DFT results

1. monoclinic Au₂InSn (Pm), Pm atomic arrangement with 100% mixed pairs: DFT-LDA density of states N(E) averaged over approximately E_F ± 0.4 eV 0.394 states/eV per atom
2. trigonal HfV₈Mo₂W (P3m1): DFT (PBEsol) density of states N(E) averaged over approximately E_F ± 0.4 eV 0.791 states/eV per atom
3. trigonal SrCuTeO₆ (P-31c), +2.4% (0001) biaxial strain: r2SCAN meta-GGA density of states N(E) averaged over approximately E_F ± 0.4 eV 0.495 states/eV per atom, energy relative to the unstrained structure 10.78 meV atom⁻¹, mean biaxial stress (tension positive) 5.407 GPa
4. orthorhombic dichromium carbide (Fddd), (001) in-plane biaxial strain of -4.5%, no out-of-plane cell relaxation: DFT (PBEsol) density of states N(E) averaged over approximately E_F ± 0.4 eV 0.678 states/eV per atom, energy relative to the unstrained structure 105.6 meV atom⁻¹, mean biaxial stress (tension positive) -47.16 GPa
5. ZrMnPt2 (Pmmm), +1% biaxial strain in the (001) plane, other dimensions held: r2SCAN meta-GGA (remark: not the ground state) density of states N(E) averaged over approximately E_F ± 0.4 eV 0.732 states/eV per atom, maximum local spin moment 3.591 Bohr magnetons
6. monoclinic CoZn₁₃ (C2/m): vdW-DF-cx density of states N(E) averaged over approximately E_F ± 0.4 eV 0.230 states/eV per atom
7. tetragonal Zr₄Hf₅Ti₃V₄ (I4mm): r2SCAN meta-GGA density of states N(E) averaged over approximately E_F ± 0.4 eV 1.573 states/eV per atom
8. orthorhombic AgCuAuI₂Br₂ (Ama2): r2SCAN-L density of states N(E) averaged over approximately E_F ± 0.4 eV 0.809 states/eV per atom
9. LaCuSb2O7Cl (P4/mmm), at 12 GPa: revTPSS density of states N(E) averaged over approximately E_F ± 0.4 eV 0.143 states/eV per atom, near-E_F spin polarization -35.19 %, maximum local spin moment 0.637 Bohr magnetons
10. trigonal Hf₃SnSe₇Te (P3m1), +2.4% (0001) biaxial strain: r2SCAN+rVV10 (remark: doubtful: the average over energy may be far from the value at the Fermi level itself, and can even change the other way) density of states N(E) averaged over approximately E_F ± 0.4 eV 0.109 states/eV per atom
11. orthorhombic TaNbNi₂Si₂ (Pmn2₁), at 4 GPa: r2SCAN meta-GGA density of states N(E) averaged over approximately E_F ± 0.4 eV 0.552 states/eV per atom
12. NbGe7C8 (P3m1): r2SCAN meta-GGA (remark: doubtful: the average over energy may be far from the value at the Fermi level itself, and can even change the other way) density of states N(E) averaged over approximately E_F ± 0.4 eV 0.120 states/eV per atom
13. hexagonal Zr₅Al₄ (P6₃/mcm): r2SCAN meta-GGA density of states N(E) averaged over approximately E_F ± 0.4 eV 0.785 states/eV per atom
14. ScMnPb (Pnma): r2SCAN meta-GGA density of states N(E) averaged over approximately E_F ± 0.4 eV 0.713 states/eV per atom, maximum local spin moment 3.782 Bohr magnetons
15. orthorhombic NbW₃S₄Se₄ (Imm2), +3% axial strain in the [001] direction: HSEsol density of states N(E) averaged over approximately E_F ± 0.4 eV 0.238 states/eV per atom
16. orthorhombic Y₃Rh₂ZnAu₂ (Ama2), under +4.5% shear between [100] and [001]: vdW-DF-C09 density of states N(E) averaged over approximately E_F ± 0.4 eV 0.594 states/eV per atom
17. cubic iridium(IV) oxide (Pa-3): MS-PBEl density of states N(E) averaged over approximately E_F ± 0.4 eV 0.621 states/eV per atom
18. monoclinic HfVSe₃Te (Pm), ferromagnetic (001) sheets with alternating magnetization: r2SCAN+D3(BJ) density of states N(E) averaged over approximately E_F ± 0.4 eV 0.475 states/eV per atom, near-E_F spin polarization 3.37 %, maximum local spin moment 1.572 Bohr magnetons
19. tetragonal La₂CoGa₈ (P4/mmm): MS2 density of states N(E) averaged over approximately E_F ± 0.4 eV 0.400 states/eV per atom
20. Zr6GeSb2 (P-62m), P-62m order with 42% unlike pairs: r2SCAN meta-GGA density of states N(E) averaged over approximately E_F ± 0.4 eV 0.542 states/eV per atom
21. hexagonal Co₆TiSi₄ (P-6m2), at 8 GPa: r2SCAN meta-GGA density of states N(E) averaged over approximately E_F ± 0.4 eV 0.654 states/eV per atom
22. triclinic Ta₁₀Nb₃ (P-1): DFT-LDA density of states N(E) averaged over approximately E_F ± 0.4 eV 1.361 states/eV per atom
23. MnCuCo4Sn2 (P4/mmm), -0.75% biaxial strain in the (001) plane: HSE06 hybrid DFT (remark: doubtful: the cell isn't fully relaxed) density of states N(E) averaged over approximately E_F ± 0.4 eV 0.311 states/eV per atom, near-E_F spin polarization -24.93 %, maximum local spin moment 4.042 Bohr magnetons, energy relative to the unstrained structure 0.499 meV atom⁻¹, mean biaxial stress (tension positive) -0.191 GPa
24. Nb5Ir7 (Pmm2), at 12 GPa: r2SCAN meta-GGA (remark: doubtful: the average over energy may be far from the value at the Fermi level itself, and can even change the other way) density of states N(E) averaged over approximately E_F ± 0.4 eV 0.748 states/eV per atom